{"compound": "reaction cyclo[C(CH2CH3)CH2CH2CHCH]* → EtCpH* + H* on Al/Ru-terminated RuAl(110)", "system": "EtCpH: 1-ethylcyclopentadiene", "method": "optB88-vdW//rev-vdW-DF2", "remark": "not checked against measurements", "reaction energy relative to isolated adsorbed species, without coadsorbate interactions [eV]": -0.36}
{"compound": "Ge(111) with a monolayer of H (one on each outermost Ge atom)", "system": "etch step (*Ge)SiF3 + H2O(g) → *GeH + SiF3(OH)(g) (H2O breaking the last Si-Ge back bond), lateral cell size: 1.25 nm²", "method": "r²SCAN+rVV10", "Δμz per cell (TS − initial surface, z pointing out of the surface) [e Å]": 0.44, "q_Hirshfeld(reacting Ge, TS) [e]": -0.07, "q_Hirshfeld(reacting Si, TS) [e]": 0.60, "q_Hirshfeld(reacting O, TS) [e]": -0.14, "q_Hirshfeld(reacting H, TS) [e]": 0.08, "post-reaction outward dipole of the simulation cell minus that of the pre-reaction surface (any gas-phase product excluded) [e Å]": 0.27}
{"compound": "(0001)-oriented wurtzite-phase ZnO, surface-hydroxylated to 5.6 bridging OH groups/nm²", "system": "O atom (in C2H5O; bonded to C, and to 3 Zn of the surface) of the adsorbed product of the step OH* + EtOH → OEt* + H2O, 0.92 nm⁻² coverage", "method": "PBEsol ΔSCF on r²SCAN+rVV10 geometries", "remark": "the slab has an unscreened polarization field; the slab's own field lowers the top's lines by roughly 0.2 eV against the substrate's; the product may have lower forms", "binding energy Eb of the oxygen 1s level with respect to the vacuum level of the surface without adsorbates (calibrated to one measured line) [eV]": 534.40, "O 1s CLS relative to the substrate component [eV]": 0.88}
{"compound": "TaI5 adsorbed on Si-terminated TaSi2(10-12) precovered with 7.9 Cl per nm²", "system": "1.53 nm² cell", "method": "rev-vdW-DF2", "remark": "this method missed its lab check on clean surfaces; the surface itself rearranges; the layer rearranges into a lower form than its reference; an adsorbed state may be short-lived; may include a further rebuilding of the surface", "adsorption energy (negative values indicate binding) [eV]": -0.58}
{"compound": "Mg1 O1", "space_group": "No. 225", "system": "iron-on-magnesium substitution, charge 0, spin 2, about C2h symmetry, nucleus: Fe with 6 O at 2.12 to 2.15 Å, part of the defect and with the most spin", "method": "HSE06", "Voronoi spin population of the atom [electrons]": 3.679, "site-projected net spin of s character (PAW sphere) [electrons]": 0.014, "p-orbital spin population in the atom's PAW sphere [electrons]": 0.015, "d-orbital spin population in the atom's PAW sphere [electrons]": 3.615}
{"compound": "amorphous gallium-zinc oxide (1:2 Ga:Zn)", "system": "Zn atom (with a share of the trapped electrons; neighbours O at 1.86 and 1.99 Å; nearest metal Ga at 2.37 Å; 1.39 Å from the defect) at an O vacancy (charge 0; the missing O was bonded to 1 Ga and 3 Zn; nearest metals Zn at 1.4 Å, Ga at 1.7 Å, Zn at 2.5 Å, Zn at 2.7 Å and Zn at 2.8 Å)", "method": "r2SCAN", "remark": "such values missed their lab check; a learned potential made the glass", "⁶⁷Zn quadrupole coupling constant (C_Q) [MHz]": 48.5, "asymmetry ηQ of the quadrupole coupling tensor": 0.65}
{"compound": "amorphous indium-gallium oxide (3:1 In:Ga)", "system": "O atom (bonded to 3 In at 2.11 to 2.17 Å), pristine structure from quench run 6", "method": "LAK on r²SCAN geometries", "remark": "such values missed their lab check; a learned potential made the glass", "¹⁷O quadrupole coupling constant (C_Q) [MHz]": 4.09}
{"compound": "gas-phase dissociation SbCl2(NEt2)⁻ → SbCl(NEt2) + Cl⁻", "method": "ωB97M-V//ωB97X-D3(BJ)", "remark": "not checked against measurements", "reaction energy for dissociation at 0 K [eV]": 1.39}
{"compound": "non-polar orthorhombic (Pbcn) HfO2 with Y on 6.25% of the cation sites and H on 3.12% of the anion sites", "system": "stress-free, one quasi-random Hf30Y2O62H2 cell", "method": "r²SCAN+rVV10", "cell volume normalised by the number of cation sites [Å³]": 36.46}
{"compound": "initially clean Ir(100) after adsorption of 0.9 I atoms per nm²", "system": "reaction HI(g) → I(surface) + 1/2 H2(g), in-plane supercell area: 1.18 nm2", "method": "r²SCAN+rVV10", "remark": "this method missed its lab check", "coverage-averaged reaction energy, 0 → this coverage [eV]": -2.74}
{"compound": "(CH3)3CNH2* → (CH3)3CNH* + H* on Mo(110) precovered with 3.6 PF3/nm²", "system": "periodic surface cell of 1.12 square nanometres", "method": "rev-vdW-DF2", "TS N···H distance (bond cleavage) [angstrom]": 1.37, "magnitude of the TS imaginary frequency with the slab atoms held fixed [cm^-1]": 1302, "q_Bader(ads) at the TS [e]": -0.21, "zero-point energy correction to the forward activation energy [eV]": -0.19}
{"compound": "aqueous oxidation of the Si-Si bond of SiH2(NH2)-SiH3 (a cluster model of silicon-rich nitride) by HO2⁻", "system": "reactants plus 3 explicit H2O, etchant conc. 1 M, multistep oxidative route", "method": "ωB97M-V/C-PCM//B3LYP-D4", "remark": "this method missed its lab check", "G(reactant complex) − G(separated reactants) at 25 °C [kJ mol⁻¹]": 22.1, "activation free energy from the separated reactants to the first transition state (Si–O bond formation) at 25 °C [kJ mol⁻¹]": 25.4, "Gibbs energy at 25 °C of intermediate 1 (bond not yet cleaved) with respect to the infinitely separated reactants [kJ mol⁻¹]": 13.3, "Gibbs energy of the second transition state relative to the separated reactants, Si–O forms and Si–O breaks, 25 °C [kJ mol⁻¹]": 37.4, "relative free energy at 25 °C of the adduct formed as the second intermediate, with the sum of the isolated reactants set to zero [kJ mol⁻¹]": 3.6, "Gibbs energy of the third transition state relative to the separated reactants (Si-O forms, Si-Si breaks and O-O breaks, 25 °C) [kJ/mol]": 29.9}
{"compound": "(10-10) surface of AlN with one OH group on each outermost aluminum atom and one hydrogen atom on each outermost nitrogen atom", "system": "reaction O-H* + ZnEt2 → O-ZnEt* + C2H6 (first ligand exchange), computational cell spanning 0.93 nm^2", "method": "rev-vdW-DF2//r²SCAN+rVV10", "remark": "not checked against measurements", "adsorption energy prior to reaction (negative values indicate binding) [eV]": -0.69, "reaction energy from separated reactants to separated products [eV]": -1.30, "reaction energy ΔEr before product desorption, referenced to the separated reactants [eV]": -1.55, "E_des of the gas-phase product [eV]": 0.25}
{"compound": "Al1 Pt1", "space_group": "No. 198", "system": "self-supporting film (orientation (100), thickness 1.22 nm), 10 atomic layers, both surfaces ending in Al/Pt, truncated 0.92 Å above the next Al/Pt layer, ordered top-side F adsorbate layer, 4.2 × 10¹⁴ atoms/cm²", "method": "RPBE on rescaled r²SCAN geometries", "Fermi-level DOS normalized per conductor atom [states/(eV atom)]": 0.240}
{"compound": "Al1 C1 Ti2", "space_group": "No. 194", "system": "migration of the indium interstitial", "method": "PBEsol on r²SCAN geometries", "remark": "not checked against measurements", "activation energy for migration within the (001) plane [eV]": 0.74, "upper bound on the barrier to 3D long-range migration, Em [eV]": 9.16, "solution energy at the highest saddle point, relative to bulk In [eV]": 1.59}
{"compound": "Mo/o-HfO2/Mo stack in short circuit ((001)-oriented Pca2_1 film, (110)-oriented metal)", "system": "8 cation planes thick, bcc Mo strained to fit the film, abrupt single-domain model, polarization counted from cubic fluorite, with 1/2 O removed and 1/2 N added for each outermost cation at its top interface, polarized toward the top interface, at the interface that the polarization points toward", "method": "r²SCAN+rVV10", "remark": "not checked against measurements; the film reconstructed here", "interplanar distance from the film's interfacial cation layer to the nearest electrode plane [angstrom]": 2.49, "buckling of the interfacial electrode plane [angstrom]": 0.55, "electrode Bader charge (half nearest the interface) [e/nm²]": 1.73, "mean QTAIM charge of the outermost N atoms in the film [e]": -1.52, "mean QTAIM charge of the outermost O atoms in the film [e]": -1.27, "furthest extent of the film's nitrogen beyond its last cation layer towards the electrode [angstrom]": 1.31}